Calculated properties

At the r²SCAN with HSE06 band edges level, Y on Ba's site in BaZnF4 in Cmc21 (in the growth that favours it most) shows an E_f(q = +1, E_F = E_VBM) of -3.52 eV and an E_f(q = -1, E_F = E_VBM) of 7.65 eV.
At the r2SCAN level, matlockite-type TbOCl(001) surface (terminated by Cl over Tb) shows a surface energy σ of 0.19 J/m².
At the r²SCAN+rVV10 with HSE06 band edges level, La incorporated on the Sr sublattice (La(Sr)) in Al1 Ga1 Se5 Sr2 in #36 (at (0, 0.12, 0.38), Wyckoff 4a) shows a (0/+1) CTL above the VBM of 2.24 eV and a (0/+1) CTL below the CBM of 0.03 eV.
According to r2SCAN, a random alloy of SrTi0.25Ru0.75O3 in Pm-3m has a ΔH_mix of -27.3 meV/atom, a regular-solution coefficient of the mixing energy of -0.727 eV per shared site, a net spin magnetic moment per atom of 0.30 μB/atom, a volumetric mass density of 6.15 g/cm3 and an excess volume relative to Vegard's law of -0.7 %.
At the r2SCAN level, Ba1 S3 Y2(10-10) surface in #164 (terminated by S (out of YS) over Y (out of YS) and BaS) shows a S surface-atom displacement along the outward normal, referenced to the slab center of -0.11 angstrom.
At the r²SCAN with HSE06 band edges level, a vacant Cu site (Va(Cu)) in Cd1 Cu1 Ga1 S3 in #8 (remark: further charges may be stable) shows a (−1/0) CTL above the VBM of 0.19 eV and a (−1/0) CTL below the CBM of 1.23 eV.
According to r²SCAN+rVV10, a randomly mixed alloy of Ge(Se0.969O0.031)2 in #122 has a ΔH_mix of 11.5 meV/atom, a regular-solution coefficient of the mixing energy of 0.572 eV per shared site, a volumetric mass density of 4.69 g/cm3 and an excess volume relative to Vegard's law of 0.7 %.
According to r2SCAN, the (001) surface of AgCuHgSiS4 in I-4 (ending in Cu (out of AgCu) over 2 S, from the bulk band edges) has an E_vac − E_VBM of 5.19 eV.
According to r2SCAN, the (311) surface of NdNi4Cd in F-43m (ending in half a plane of Ni over Nd) has a WF of 3.43 eV.
At the r²SCAN+rVV10 level, Cd1 Cu2 Se2 Si1 Te2(113) surface in #42 (terminated by Cu over Se, from the bulk band edges) shows an electron affinity (EA) of 4.44 eV.
At the r2SCAN level, a defect pair of Be incorporated on the In sublattice and H at an interstitial site (Be(In)–H(i)) in zinc blende InP in #216 shows a complex binding energy for (Be(In)-H(i))^{0} from Be(In)^{-1} + H(i)^{+1} (> 0 is attractive) of 0.85 eV.
At the r2SCAN level, Lu2 O7 Ta2(110) surface in #227 (terminated by half a plane of O over half a plane of LuTa, half a plane of O and LuTaO3) shows an average surface stress (f_xx + f_yy)/2 (positive in tension) of 3.4 N/m.
According to r²SCAN+rVV10 with HSE06 band edges, a vacant Sr site (Va(Sr)) in O3 Se1 Sr1 in #14 (in the growth environment that most promotes this defect) has an E_f(q = +1, E_F = E_VBM) of 3.58 eV, an E_f(q = 0, E_F = E_VBM) of 3.93 eV, an E_f(q = -1, E_F = E_VBM) of 4.35 eV and an E_f(q = -2, E_F = E_VBM) of 6.01 eV.
At the r²SCAN with HSE06 band edges level, Cl incorporated on the S sublattice (Cl(S)) in Ag1 Ba1 F1 S1 in #129 (in the growth environment that most promotes this defect) (remark: further charges may be stable) shows a formation energy ΔE_f with the Fermi level at the center of the bandgap of 1.22 eV.
At the r²SCAN+rVV10 with HSE06 band edges level, interstitial O (O(i)) in In2 Mo1 O10 Te2 in #14 (in the growth environment that most promotes this defect) shows a formation energy ΔE_f with the Fermi level at the center of the bandgap of 2.94 eV.
At the r²SCAN+rVV10 level, C8H16FeN4Na2O4S2(001) surface in #14 (terminated by 2 H (out of CH2) over C (out of CH2), H, H, HN, H, H, CO, C, S, HO, N, C, Na2Fe, C, N, HO, S, C, CO, H, H, HN, H, H, CH2, CH2 and H) shows a H surface-atom displacement along the outward normal, referenced to the slab center of -0.07 angstrom.